With r2SCAN + SOC, we obtain for Ca₄In₂N in I4₁/amd, tetragonal (remark: The undoped crystal's own electrons and holes change the coefficient by 10 μV/K or more up to 10²⁰ per cm³ at 300 K, up to 10²¹ at 600 K and up to 10²¹ at 900 K, and the second set's often at heavier doping and lower temperature too. Those values hang on the overlap, and on giving electrons and holes the same relaxation time. r2SCAN can close a real gap. HSE06 gives these bands no gap) a Sa (undoped, 300 K) of 14 uV/K, a Sa (undoped, 600 K) of 24 uV/K, a Sa (undoped, 900 K) of 31 uV/K, a c-axis Seebeck coefficient αc (undoped, T = 300 K) of -4 uV/K, a c-axis Seebeck coefficient αc (undoped, T = 600 K) of 9 uV/K and a c-axis Seebeck coefficient αc (undoped, T = 900 K) of 22 uV/K. Calculations on MgZn₂O₃ in Cc, monoclinic with r2SCAN yield a maximum polar-mode LO frequency ωLO of 637 cm-1.